| formula | space group | case | method | remark | result |
|---|---|---|---|---|---|
| Ni3HfSi4 | #6 | biaxially strained by -4.5% in the (010) plane | PET-OMat-S (machine-learned potential) | - | volume 13 Å³ per atom |
| YAu2Zn5 | Immm | +1.5% biaxial strain in the (001) plane | r²SCAN | - | longest Au–neighbour distance in the first coordination sphere 2.702 Å; ε_zz (z normal to the (001) plane) -1.543 % |
| NbSe | #187 | same cell size and shape as NbS | DFT-LDA | - | near-Fermi-level density of states (DOS, window half-width ≈ 0.2 eV) 0.566 states/eV per atom; Fermi-surface average of v_F 5.664 10⁵ m/s |
| Ta2VScO8 | #3 | - | HSE | - | net magnetization 0.2 Bohr magnetons per atom |
| Rh4Cr3 | #139 | - | LAK | - | near-Fermi-level density of states (DOS, window half-width ≈ 0.2 eV) 0.873 states/eV per atom |
| UOS | #129 | - | PBEsol+SOC | doubtful | calculated band gap E_g 0.0 eV |
| ZrWCoSi2 | I-4m2 | +3% biaxial strain in the (001) plane | rMS-RPBEl | - | near-Fermi-level density of states (DOS, window half-width ≈ 0.2 eV) 0.855 states/eV per atom; spin polarisation near the Fermi level -17.80 %; max. atomic spin moment m_s 1.170 μ_B |
| CH3Cl3Sn | #62 | under 6 GPa | r²SCAN+D3(BJ) | - | average electron effective mass 0.71 mₑ |
| Cd4SeSPo2 | #42 | - | HISS | - | calculated band gap E_g 0.8 eV |
| Hg8SeTe7 | #25 | - | GGA-PBEsol | - | heat of formation -0.1 eV atom⁻¹ |
| AlCuIr | #74 | - | DFT-LDA | - | calculated band gap E_g 0.0 eV |
| ZnFe3 | #71 | - | r²SCAN | - | net magnetization 2.0 Bohr magnetons per atom |